α-cristobalite SiO₂(101) slab with 4.9 single Si–OH groups per square nanometer of surface, reaction O-Zr(NEtMe)3* → O-ZrH(NEtMe)2* + MeN=CHMe (β-hydride elimination; following O-H* + Zr(NEtMe)4 → O-Zr(NEtMe)3* + HNEtMe; the grafted Zr is bonded to one O and one OH of the surface), 1.63 nm² cell; r²SCAN+rVV10; d_Zr–H (newly formed bond, final state): 1.96 angstrom